Calculated properties

Within derived from HSE06, and from the study of a defect (r2SCAN, against HSE06's band edges, with one trapped carrier's self-interaction removed), arsenic-site germanium in triclinic CsAlAs2S5 [P1, no. 1] is found to have an energy separation between the dopant's acceptor level and the closer band edge of 1.28 eV.